* BaSrAuSb [F$\bar{4}$3m, no. 216], holes: HSE06 + SOC 600 K Seebeck coefficient when doped to 1e+18 carriers per cubic centimeter 618 μV K⁻¹, 600 K Seebeck coefficient when doped to 1e+19 carriers per cubic centimeter 422 μV K⁻¹, 600 K Seebeck coefficient when doped to 1e+20 carriers per cubic centimeter 234 μV K⁻¹, 600 K Seebeck coefficient when doped to 1e+21 carriers per cubic centimeter 94 μV K⁻¹
* HoRh3C [Pm-3m], electrons: r2SCAN + SOC (remark: The undoped crystal's own electrons and holes change the coefficient by 10 μV/K or more up to 10²¹ per cm³ at 300 K, up to 10²¹ at 600 K and up to 10²¹ at 900 K, and the second set's often at heavier doping and lower temperature too. Those values hang on the overlap, and on giving electrons and holes the same relaxation time. r2SCAN can close a real gap. In the DFT code and without spin-orbit coupling, HSE06 gives these bands no gap) 600 K Seebeck coefficient when doped to 1e+18 carriers per cubic centimeter -12 μV K⁻¹, 600 K Seebeck coefficient when doped to 1e+19 carriers per cubic centimeter -12 μV K⁻¹, 600 K Seebeck coefficient when doped to 1e+20 carriers per cubic centimeter -14 μV K⁻¹, 600 K Seebeck coefficient when doped to 1e+21 carriers per cubic centimeter -23 μV K⁻¹
* Bi(BF$_{4}$)$_{3}$ [P6$_{3}$/m, no. 176], electrons: HSE06 + SOC (remark: The electrons are so heavy that they may hop rather than move in bands, which the calculation assumes) 600 K Seebeck coefficient when doped to 1e+18 carriers per cubic centimeter -785 μV K⁻¹, 600 K Seebeck coefficient when doped to 1e+19 carriers per cubic centimeter -586 μV K⁻¹, 600 K Seebeck coefficient when doped to 1e+20 carriers per cubic centimeter -387 μV K⁻¹, 600 K Seebeck coefficient when doped to 1e+21 carriers per cubic centimeter -181 μV K⁻¹
* Cu2ZnSiTe2Se2 [Fmm2], electrons: HSE06 + SOC 600 K Seebeck coefficient when doped to 1e+18 carriers per cubic centimeter -427 μV K⁻¹, 600 K Seebeck coefficient when doped to 1e+19 carriers per cubic centimeter -239 μV K⁻¹, 600 K Seebeck coefficient when doped to 1e+20 carriers per cubic centimeter -99 μV K⁻¹
* SrCaLaBiO6 [Pc], holes: r2SCAN + SOC (remark: The holes are so heavy that they may hop rather than move in bands, which the calculation assumes) 600 K Seebeck coefficient when doped to 1e+18 carriers per cubic centimeter 820 μV K⁻¹, 600 K Seebeck coefficient when doped to 1e+19 carriers per cubic centimeter 622 μV K⁻¹, 600 K Seebeck coefficient when doped to 1e+20 carriers per cubic centimeter 423 μV K⁻¹, 600 K Seebeck coefficient when doped to 1e+21 carriers per cubic centimeter 227 μV K⁻¹
* K$_{2}$B$_{12}$H$_{12}$ (dipotassium dodecahydrododecaborate) [Fm$\bar{3}$, no. 202], holes: r2SCAN + SOC (remark: The holes are so heavy that they may hop rather than move in bands, which the calculation assumes) 600 K Seebeck coefficient when doped to 1e+18 carriers per cubic centimeter 916 μV K⁻¹, 600 K Seebeck coefficient when doped to 1e+19 carriers per cubic centimeter 718 μV K⁻¹, 600 K Seebeck coefficient when doped to 1e+20 carriers per cubic centimeter 520 μV K⁻¹, 600 K Seebeck coefficient when doped to 1e+21 carriers per cubic centimeter 323 μV K⁻¹
* Na(C2H5O2N)(NO3) [Cc], electrons: HSE06 + SOC 600 K Seebeck coefficient when doped to 1e+18 carriers per cubic centimeter -743 μV K⁻¹, 600 K Seebeck coefficient when doped to 1e+19 carriers per cubic centimeter -545 μV K⁻¹, 600 K Seebeck coefficient when doped to 1e+20 carriers per cubic centimeter -346 μV K⁻¹, 600 K Seebeck coefficient when doped to 1e+21 carriers per cubic centimeter -149 μV K⁻¹
* gamma-indium(II) selenide, holes: r2SCAN + SOC (remark: The undoped crystal's own electrons and holes change the coefficient by 10 μV/K or more up to 10¹⁸ per cm³ at 900 K, and the second set's often at heavier doping and lower temperature too. Those values hang on the gap, and on giving electrons and holes the same relaxation time. r2SCAN usually makes a gap too narrow. HSE06 gives these bands a gap of 1.13 eV) 600 K Seebeck coefficient when doped to 1e+18 carriers per cubic centimeter 513 μV K⁻¹, 600 K Seebeck coefficient when doped to 1e+19 carriers per cubic centimeter 317 μV K⁻¹, 600 K Seebeck coefficient when doped to 1e+20 carriers per cubic centimeter 141 μV K⁻¹, 600 K Seebeck coefficient when doped to 1e+21 carriers per cubic centimeter 40 μV K⁻¹
* HoPtSb [F-43m], electrons: HSE06 600 K Seebeck coefficient when doped to 1e+18 carriers per cubic centimeter -611 μV K⁻¹, 600 K Seebeck coefficient when doped to 1e+19 carriers per cubic centimeter -425 μV K⁻¹, 600 K Seebeck coefficient when doped to 1e+20 carriers per cubic centimeter -266 μV K⁻¹, 600 K Seebeck coefficient when doped to 1e+21 carriers per cubic centimeter -113 μV K⁻¹
* Sr$_{2}$La$_{2}$MgTi$_{3}$O$_{12}$ [P1, no. 1], electrons: HSE06 + SOC 600 K Seebeck coefficient when doped to 1e+18 carriers per cubic centimeter -618 μV K⁻¹, 600 K Seebeck coefficient when doped to 1e+19 carriers per cubic centimeter -419 μV K⁻¹, 600 K Seebeck coefficient when doped to 1e+20 carriers per cubic centimeter -221 μV K⁻¹, 600 K Seebeck coefficient when doped to 1e+21 carriers per cubic centimeter -49 μV K⁻¹
* Ba$_{2}$Zn$_{7}$F$_{18}$ [P$\bar{1}$, no. 2], holes: HSE06 + SOC (remark: The holes are so heavy that they may hop rather than move in bands, which the calculation assumes) 600 K Seebeck coefficient when doped to 1e+18 carriers per cubic centimeter 810 μV K⁻¹, 600 K Seebeck coefficient when doped to 1e+19 carriers per cubic centimeter 612 μV K⁻¹, 600 K Seebeck coefficient when doped to 1e+20 carriers per cubic centimeter 413 μV K⁻¹, 600 K Seebeck coefficient when doped to 1e+21 carriers per cubic centimeter 215 μV K⁻¹
* Cu$_{2}$CdSiTe$_{2}$S$_{2}$ [C2, no. 5], holes: r2SCAN + SOC (remark: The undoped crystal's own electrons and holes change the coefficient by 10 μV/K or more up to 10¹⁸ per cm³ at 900 K, and the second set's often at heavier doping and lower temperature too. Those values hang on the gap, and on giving electrons and holes the same relaxation time. r2SCAN usually makes a gap too narrow. HSE06 gives these bands a gap of 1.55 eV) 600 K Seebeck coefficient when doped to 1e+18 carriers per cubic centimeter 599 μV K⁻¹, 600 K Seebeck coefficient when doped to 1e+19 carriers per cubic centimeter 405 μV K⁻¹, 600 K Seebeck coefficient when doped to 1e+20 carriers per cubic centimeter 240 μV K⁻¹, 600 K Seebeck coefficient when doped to 1e+21 carriers per cubic centimeter 127 μV K⁻¹
* ZnAlBS$_{4}$ [I$\bar{4}$, no. 82], holes: HSE06 + SOC 600 K Seebeck coefficient when doped to 1e+18 carriers per cubic centimeter 780 μV K⁻¹, 600 K Seebeck coefficient when doped to 1e+19 carriers per cubic centimeter 582 μV K⁻¹, 600 K Seebeck coefficient when doped to 1e+20 carriers per cubic centimeter 385 μV K⁻¹, 600 K Seebeck coefficient when doped to 1e+21 carriers per cubic centimeter 198 μV K⁻¹
* BaReH9 [P63/mmc], electrons: HSE06 + SOC 600 K Seebeck coefficient when doped to 1e+18 carriers per cubic centimeter -640 μV K⁻¹, 600 K Seebeck coefficient when doped to 1e+19 carriers per cubic centimeter -443 μV K⁻¹, 600 K Seebeck coefficient when doped to 1e+20 carriers per cubic centimeter -252 μV K⁻¹, 600 K Seebeck coefficient when doped to 1e+21 carriers per cubic centimeter -110 μV K⁻¹
* C$_{2}$H$_{8}$Li$_{2}$N$_{10}$O$_{3}$ [P$\bar{1}$, no. 2], holes: HSE06 + SOC (remark: The holes are so heavy that they may hop rather than move in bands, which the calculation assumes) 600 K Seebeck coefficient when doped to 1e+18 carriers per cubic centimeter 750 μV K⁻¹, 600 K Seebeck coefficient when doped to 1e+19 carriers per cubic centimeter 551 μV K⁻¹, 600 K Seebeck coefficient when doped to 1e+20 carriers per cubic centimeter 352 μV K⁻¹, 600 K Seebeck coefficient when doped to 1e+21 carriers per cubic centimeter 142 μV K⁻¹
* HfCoP [Pnma, no. 62], electrons: HSE06 + SOC 600 K Seebeck coefficient when doped to 1e+18 carriers per cubic centimeter -35 μV K⁻¹, 600 K Seebeck coefficient when doped to 1e+19 carriers per cubic centimeter -36 μV K⁻¹, 600 K Seebeck coefficient when doped to 1e+20 carriers per cubic centimeter -45 μV K⁻¹, 600 K Seebeck coefficient when doped to 1e+21 carriers per cubic centimeter -45 μV K⁻¹
* ordered AgGaSe$_{1.5}$S$_{0.5}$ [C2, no. 5], holes: r2SCAN + SOC (remark: The undoped crystal's own electrons and holes change the coefficient by 10 μV/K or more up to 10¹⁸ per cm³ at 900 K, and the second set's often at heavier doping and lower temperature too. Those values hang on the gap, and on giving electrons and holes the same relaxation time. r2SCAN usually makes a gap too narrow. HSE06 gives these bands a gap of 1.61 eV) 600 K Seebeck coefficient when doped to 1e+18 carriers per cubic centimeter 640 μV K⁻¹, 600 K Seebeck coefficient when doped to 1e+19 carriers per cubic centimeter 444 μV K⁻¹, 600 K Seebeck coefficient when doped to 1e+20 carriers per cubic centimeter 265 μV K⁻¹, 600 K Seebeck coefficient when doped to 1e+21 carriers per cubic centimeter 128 μV K⁻¹
* Cu$_{2}$HgGeSe$_{2}$S$_{2}$ [C2, no. 5], electrons: HSE06 + SOC 600 K Seebeck coefficient when doped to 1e+18 carriers per cubic centimeter -306 μV K⁻¹, 600 K Seebeck coefficient when doped to 1e+19 carriers per cubic centimeter -135 μV K⁻¹, 600 K Seebeck coefficient when doped to 1e+20 carriers per cubic centimeter -68 μV K⁻¹
* sillenite-type Bi$_{12}$GeO$_{20}$, holes: r2SCAN + SOC 600 K Seebeck coefficient when doped to 1e+18 carriers per cubic centimeter 718 μV K⁻¹, 600 K Seebeck coefficient when doped to 1e+19 carriers per cubic centimeter 519 μV K⁻¹, 600 K Seebeck coefficient when doped to 1e+20 carriers per cubic centimeter 323 μV K⁻¹, 600 K Seebeck coefficient when doped to 1e+21 carriers per cubic centimeter 144 μV K⁻¹
* K$_{2}$MoO$_{2}$S$_{2}$ (potassium dioxodithiomolybdate) [C2/c, no. 15], holes: HSE06 + SOC 600 K Seebeck coefficient when doped to 1e+18 carriers per cubic centimeter 705 μV K⁻¹, 600 K Seebeck coefficient when doped to 1e+19 carriers per cubic centimeter 506 μV K⁻¹, 600 K Seebeck coefficient when doped to 1e+20 carriers per cubic centimeter 308 μV K⁻¹, 600 K Seebeck coefficient when doped to 1e+21 carriers per cubic centimeter 111 μV K⁻¹
* IrSbS$_{4}$ [C2/m, no. 12], holes: HSE06 + SOC 600 K Seebeck coefficient when doped to 1e+18 carriers per cubic centimeter 753 μV K⁻¹, 600 K Seebeck coefficient when doped to 1e+19 carriers per cubic centimeter 555 μV K⁻¹, 600 K Seebeck coefficient when doped to 1e+20 carriers per cubic centimeter 360 μV K⁻¹, 600 K Seebeck coefficient when doped to 1e+21 carriers per cubic centimeter 178 μV K⁻¹
* La2Cu2O2SeS [P4mm], holes: r2SCAN + SOC 600 K Seebeck coefficient when doped to 1e+18 carriers per cubic centimeter 678 μV K⁻¹, 600 K Seebeck coefficient when doped to 1e+19 carriers per cubic centimeter 480 μV K⁻¹, 600 K Seebeck coefficient when doped to 1e+20 carriers per cubic centimeter 287 μV K⁻¹, 600 K Seebeck coefficient when doped to 1e+21 carriers per cubic centimeter 113 μV K⁻¹
* Ba2MgS3 [Pnma], holes: r2SCAN + SOC 600 K Seebeck coefficient when doped to 1e+18 carriers per cubic centimeter 663 μV K⁻¹, 600 K Seebeck coefficient when doped to 1e+19 carriers per cubic centimeter 466 μV K⁻¹, 600 K Seebeck coefficient when doped to 1e+20 carriers per cubic centimeter 274 μV K⁻¹, 600 K Seebeck coefficient when doped to 1e+21 carriers per cubic centimeter 114 μV K⁻¹
* diopside-type CaMgGe$_{2}$O$_{6}$, electrons: r2SCAN + SOC 600 K Seebeck coefficient when doped to 1e+18 carriers per cubic centimeter -468 μV K⁻¹, 600 K Seebeck coefficient when doped to 1e+19 carriers per cubic centimeter -273 μV K⁻¹, 600 K Seebeck coefficient when doped to 1e+20 carriers per cubic centimeter -107 μV K⁻¹
* La$_{2}$MgPdO$_{6}$ [P2$_{1}$/c, no. 14], holes: r2SCAN + SOC 600 K Seebeck coefficient when doped to 1e+18 carriers per cubic centimeter 779 μV K⁻¹, 600 K Seebeck coefficient when doped to 1e+19 carriers per cubic centimeter 580 μV K⁻¹, 600 K Seebeck coefficient when doped to 1e+20 carriers per cubic centimeter 383 μV K⁻¹, 600 K Seebeck coefficient when doped to 1e+21 carriers per cubic centimeter 192 μV K⁻¹
* Ca$_{2}$HfS$_{4}$ [Cmmm, no. 65], holes: HSE06 + SOC 600 K Seebeck coefficient when doped to 1e+18 carriers per cubic centimeter 638 μV K⁻¹, 600 K Seebeck coefficient when doped to 1e+19 carriers per cubic centimeter 442 μV K⁻¹, 600 K Seebeck coefficient when doped to 1e+20 carriers per cubic centimeter 264 μV K⁻¹, 600 K Seebeck coefficient when doped to 1e+21 carriers per cubic centimeter 138 μV K⁻¹
* Ag$_{3}$VS$_{4}$ [Pmn2$_{1}$, no. 31], electrons: r2SCAN + SOC (remark: The undoped crystal's own electrons and holes change the coefficient by 10 μV/K or more up to 10¹⁸ per cm³ at 600 K and up to 10¹⁹ at 900 K, and the second set's often at heavier doping and lower temperature too. Those values, of which some even have their sign reversed, hang on the gap, and on giving electrons and holes the same relaxation time. r2SCAN usually makes a gap too narrow. HSE06 gives these bands a gap of 1.38 eV) 600 K Seebeck coefficient when doped to 1e+18 carriers per cubic centimeter -694 μV K⁻¹, 600 K Seebeck coefficient when doped to 1e+19 carriers per cubic centimeter -565 μV K⁻¹, 600 K Seebeck coefficient when doped to 1e+20 carriers per cubic centimeter -367 μV K⁻¹, 600 K Seebeck coefficient when doped to 1e+21 carriers per cubic centimeter -168 μV K⁻¹
* AgSO$_{3}$F (silver fluorosulfonate) [P2$_{1}$, no. 4], holes: r2SCAN + SOC (remark: The holes are so heavy that they may hop rather than move in bands, which the calculation assumes) 600 K Seebeck coefficient when doped to 1e+18 carriers per cubic centimeter 764 μV K⁻¹, 600 K Seebeck coefficient when doped to 1e+19 carriers per cubic centimeter 566 μV K⁻¹, 600 K Seebeck coefficient when doped to 1e+20 carriers per cubic centimeter 367 μV K⁻¹, 600 K Seebeck coefficient when doped to 1e+21 carriers per cubic centimeter 166 μV K⁻¹
* BaPd(IO3)4 [P1], electrons: HSE06 + SOC 600 K Seebeck coefficient when doped to 1e+18 carriers per cubic centimeter -733 μV K⁻¹, 600 K Seebeck coefficient when doped to 1e+19 carriers per cubic centimeter -535 μV K⁻¹, 600 K Seebeck coefficient when doped to 1e+20 carriers per cubic centimeter -337 μV K⁻¹, 600 K Seebeck coefficient when doped to 1e+21 carriers per cubic centimeter -138 μV K⁻¹
* ordered Hg$_{0.5}$Zn$_{0.5}$Te [I$\bar{4}$2d, no. 122], electrons: HSE06 + SOC 600 K Seebeck coefficient when doped to 1e+18 carriers per cubic centimeter -247 μV K⁻¹, 600 K Seebeck coefficient when doped to 1e+19 carriers per cubic centimeter -97 μV K⁻¹
* Ag4(SO4)Te [P213], electrons: r2SCAN + SOC 600 K Seebeck coefficient when doped to 1e+18 carriers per cubic centimeter -448 μV K⁻¹, 600 K Seebeck coefficient when doped to 1e+19 carriers per cubic centimeter -255 μV K⁻¹, 600 K Seebeck coefficient when doped to 1e+20 carriers per cubic centimeter -96 μV K⁻¹
* Cd$_{3}$Se$_{2}$S [Cc, no. 9], holes: r2SCAN + SOC 600 K Seebeck coefficient when doped to 1e+18 carriers per cubic centimeter 632 μV K⁻¹, 600 K Seebeck coefficient when doped to 1e+19 carriers per cubic centimeter 435 μV K⁻¹, 600 K Seebeck coefficient when doped to 1e+20 carriers per cubic centimeter 246 μV K⁻¹, 600 K Seebeck coefficient when doped to 1e+21 carriers per cubic centimeter 104 μV K⁻¹